{"formula": "ScCl3 (scandium(III) chloride)", "case": "S-for-Cl substitution in a sheet, 1 in 24", "xc": "DFT (PBE)", "net spin moment of the cell [μB]": 1, "largest spin moment on one atom [μB]": 0.601}